Simulation summary

Within RPBE, orthorhombic Lu2Ru2GeSi [Pmn2_1] is found to have a DOS near EF (about ±0.4 eV) of 0.655 states/eV per atom.
Within DFT (r2SCAN), monoclinic Hf3TaTi2N6 [C2/m] ((001) plane strained biaxially by -4.5%, remaining dimensions unchanged) is found to have a DOS near EF (about ±0.4 eV) of 0.354 states/eV per atom, a total energy per atom referenced to zero strain of 114.1 meV atom⁻¹ and an avg. in-plane stress (+ = tension) of -41.92 GPa.
LiFe6Ge3Si [R3m] (-3.6% uniaxial strain along [0001]) was studied in DFT (PBEsol), where its DOS near EF (about ±0.4 eV) equals 0.790 states/eV per atom, its near-EF spin polarization equals -45.48 % and its largest local spin magnetic moment μ_spin equals 1.717 μB.
Within DFT (PBE), orthorhombic HfSnZr2O6Te2 [Fmm2] (remark: doubtful) is found to have a DOS near EF (about ±0.4 eV) of 0.152 states/eV per atom.
Within r²SCAN+D3(BJ), orthorhombic TaTe2 [Pnma] is found to have a DOS near EF (about ±0.4 eV) of 0.495 states/eV per atom.
Within GFN1-xTB (tight binding), orthorhombic TaNbW2Se8 [Pmm2] (under biaxial strain of +1.6% in the (010) plane) is found to have a DOS near EF (about ±0.4 eV) of 0.455 states/eV per atom, a total energy per atom referenced to zero strain of 4.882 meV atom⁻¹ and an avg. in-plane stress (+ = tension) of 2.570 GPa.
tetragonal PdPt2Si3 [P4mm] was studied in TPSS, where its DOS near EF (about ±0.4 eV) equals 0.186 states/eV per atom.
Within DFT (LDA), tetragonal Sn2CdO3 [P4/nmm] (constrained to the Sn2ZnO3 lattice) is found to have a DOS near EF (about ±0.4 eV) of 0.196 states/eV per atom.
Within GFN1-xTB (tight binding), trigonal NbMo3S4Se4 [P3m1] (under biaxial strain of +3% in the (0001) plane) (remark: doubtful: it relaxed to a cell whose proportions differ from the given one's by over 8%) is found to have a DOS near EF (about ±0.4 eV) of 0.307 states/eV per atom, a total energy per atom referenced to zero strain of 15.61 meV atom⁻¹ and an avg. in-plane stress (+ = tension) of 4.246 GPa.
Within PBE+D2, δ-MoN [P6_3mc] is found to have a DOS near EF (about ±0.4 eV) of 0.402 states/eV per atom.
Within rev-vdW-DF2, orthorhombic InB2P3 [Cmcm] is found to have a DOS near EF (about ±0.4 eV) of 0.165 states/eV per atom.
Within DFT (LDA), Zr2SeTe3 [P-6m2] (P3m1 order with 15% unlike pairs) is found to have a DOS near EF (about ±0.4 eV) of 0.516 states/eV per atom.
InCu3S3 [R-3] was studied in DFT (PBEsol), where its DOS near EF (about ±0.4 eV) equals 0.187 states/eV per atom.
Within revPBE, tetragonal Ca3MnReS7 [I4mm] is found to have a DOS near EF (about ±0.4 eV) of 0.427 states/eV per atom, a near-EF spin polarization of 23.20 % and a largest local spin magnetic moment μ_spin of 3.261 μB.
magnetite (Fe3O4) [Fd-3m] (+2.4% biaxial strain in the (001) plane) was studied in DFT (r2SCAN) (remark: not the ground state), where its DOS near EF (about ±0.4 eV) equals 0.454 states/eV per atom, its near-EF spin polarization equals -99.75 % and its largest local spin magnetic moment μ_spin equals 4.042 μB. Experimentally, unstrained Fe3O4 (Fd-3m) has an ordered moment of 4 μB (powder, for Fe, 298 K, A (tetrahedral) site, room temperature uncertain).
trigonal ordered Sn0.25Si0.25Ge0.5 [P31m] was studied in DFT (r2SCAN), where its DOS near EF (about ±0.4 eV) equals 0.059 states/eV per atom.
Within DFT (r2SCAN), tetragonal ZnCdPbO3 [P4mm] (at a pressure of 3 GPa) is found to have a DOS near EF (about ±0.4 eV) of 0.044 states/eV per atom.
trigonal NbTa2C3 [P-3m1] was studied in WC+SOC, where its DOS near EF (about ±0.4 eV) equals 0.338 states/eV per atom.
Within DFT (r2SCAN), Ti3Nb3Al2C4 [P3m1] is found to have a DOS near EF (about ±0.4 eV) of 0.312 states/eV per atom.
Within rev-vdW-DF2, orthorhombic WMoP2I2 [Pmc2_1] ((010) plane strained biaxially by -4.5%, remaining dimensions unchanged) is found to have a DOS near EF (about ±0.4 eV) of 0.516 states/eV per atom, a total energy per atom referenced to zero strain of 50.33 meV atom⁻¹ and an avg. in-plane stress (+ = tension) of -9.002 GPa.
Within DFT (LDA), orthorhombic NbSb2O6 [Pbca] is found to have a DOS near EF (about ±0.4 eV) of 0.278 states/eV per atom.
Ti5B2Si [I4/mcm] was studied in SCAN, where its DOS near EF (about ±0.4 eV) equals 1.206 states/eV per atom.
orthorhombic MnPBr [Pca2_1] (FM state) was studied in DFT (r2SCAN), where its DOS near EF (about ±0.4 eV) equals 0.289 states/eV per atom, its near-EF spin polarization equals 59.71 % and its largest local spin magnetic moment μ_spin equals 3.409 μB.
Within DFT (LDA), orthorhombic AuAg12In3 [Pmmm] (uniaxial strain ε = +0.8% along [010]) is found to have a DOS near EF (about ±0.4 eV) of 0.296 states/eV per atom.